Simulation summary

When the band of the C-C stretch of CH3 bonded to C (the lower in wavenumber of 2 such; 3 modes per cell) at the reacting site after the step O-H* + Hf(OiPr)4 → O-Hf(OiPr)3* + iPrOH on α-cristobalite SiO2(101) with 4.9 single silanols per nm² (1.6 nm² cell) is calculated with rev-vdW-DF2 (remark: such values missed their lab check in r2SCAN+rVV10; the product may have lower forms), the intensity-weighted ⟨ν̃_harm⟩ is 818 cm⁻¹. We ran DFT-r2SCAN on a scandium substitutional on gallium paired with a beryllium substitutional on gallium in wurtzite GaN (charge 0, Cs symmetry, local vibrational mode: the highest of 5) and found that its ν_harm is 803 cm⁻¹ and its harmonic vibrational frequency with one ¹⁴N atom 1.67 Å from the defect's Be replaced by ¹⁵N is 799 cm⁻¹.